Q: What does r²SCAN give for SrY2Pd3 (space group P4/mmm)?
A: The mean Bader atomic volume of strontium is 19.8 Å3, the mean Bader atomic volume of yttrium is 15.4 Å3 and the mean Bader atomic volume of palladium is 28.8 Å3.

Task: estimate the r²SCAN result for K2CrPN4 (space group I-4).
Answer: mean Bader atomic volume of potassium 18.3 Å3, mean Bader atomic volume of chromium 8.1 Å3, mean Bader atomic volume of phosphorus 3.5 Å3 and mean Bader atomic volume of nitrogen 16.4 Å3

Q: What does r²SCAN give for La3Au5Zn6 (space group Immm)?
A: The mean Bader atomic volume of lanthanum is 21.7 Å3, the mean Bader atomic volume of gold is 25.3 Å3 and the mean Bader atomic volume of zinc is 15.1 Å3.

Q: What does r²SCAN give for MoPd2Si3 (space group Pmc21)?
A: The mean Bader atomic volume of molybdenum is 14.9 Å3, the mean Bader atomic volume of palladium is 16.9 Å3 and the mean Bader atomic volume of silicon is 12.9 Å3.

Q: What does r2SCAN+rVV10 give for Fr2CaAt4 (space group I4/mmm)?
A: The mean Bader atomic volume of francium is 48.8 Å3, the mean Bader atomic volume of calcium is 14.5 Å3 and the mean Bader atomic volume of astatine is 62.0 Å3.

Q: What does r²SCAN give for Ca2PdPtGe4 (space group Amm2)?
A: The mean Bader atomic volume of calcium is 13.4 Å3, the mean Bader atomic volume of palladium is 20.8 Å3, the mean Bader atomic volume of platinum is 24.0 Å3 and the mean Bader atomic volume of germanium is 20.7 Å3.

Task: estimate the r2SCAN+rVV10 result for Cs4SnGe3Cl12 (space group Im-3m).
Answer: mean Bader atomic volume of cesium 38.3 Å3, mean Bader atomic volume of tin 19.8 Å3, mean Bader atomic volume of germanium 15.7 Å3 and mean Bader atomic volume of chlorine 31.4 Å3

Q: What does r²SCAN give for LiSbS2 (space group C2/c)?
A: The mean Bader atomic volume of lithium is 4.1 Å3, the mean Bader atomic volume of antimony is 21.3 Å3 and the mean Bader atomic volume of sulfur is 30.4 Å3.

Task: estimate the r²SCAN result for Dy3Ni19B10 (space group C2/m).
Answer: mean Bader atomic volume of dysprosium 14.1 Å3, mean Bader atomic volume of nickel 10.7 Å3 and mean Bader atomic volume of boron 7.8 Å3

Q: What does r²SCAN give for Ti2Ru3Ge (space group Cmmm)?
A: The mean Bader atomic volume of titanium is 8.9 Å3, the mean Bader atomic volume of ruthenium is 17.8 Å3 and the mean Bader atomic volume of germanium is 13.2 Å3.

Q: What does r²SCAN give for RuNb3(PO4)6 (space group R3)?
A: The mean Bader atomic volume of ruthenium is 11.9 Å3, the mean Bader atomic volume of niobium is 8.8 Å3, the mean Bader atomic volume of phosphorus is 2.8 Å3 and the mean Bader atomic volume of oxygen is 16.2 Å3.

Task: estimate the r²SCAN result for HfTaMnFe (space group F-43m).
Answer: mean Bader atomic volume of hafnium 12.8 Å3, mean Bader atomic volume of tantalum 15.5 Å3, mean Bader atomic volume of manganese 14.8 Å3 and mean Bader atomic volume of iron 15.5 Å3

Task: estimate the r2SCAN+rVV10 result for C2H6N6 (space group P21/c).
Answer: mean Bader atomic volume of carbon 6.5 Å3, mean Bader atomic volume of hydrogen 4.2 Å3 and mean Bader atomic volume of nitrogen 12.6 Å3

Task: estimate the r²SCAN result for CaB3O5(OH) (space group Pna21).
Answer: mean Bader atomic volume of calcium 12.1 Å3, mean Bader atomic volume of hydrogen 1.8 Å3, mean Bader atomic volume of boron 1.3 Å3 and mean Bader atomic volume of oxygen 14.1 Å3

Q: What does r2SCAN+rVV10 give for BaAgZnBi2 (space group I-4m2)?
A: The mean Bader atomic volume of barium is 29.5 Å3, the mean Bader atomic volume of silver is 23.6 Å3, the mean Bader atomic volume of zinc is 19.3 Å3 and the mean Bader atomic volume of bismuth is 36.1 Å3.

Task: estimate the r2SCAN+U result for MnSb3(PO4)4 (space group Pm).
Answer: mean Bader atomic volume of manganese 10.3 Å3, mean Bader atomic volume of antimony 17.4 Å3, mean Bader atomic volume of phosphorus 2.8 Å3 and mean Bader atomic volume of oxygen 15.3 Å3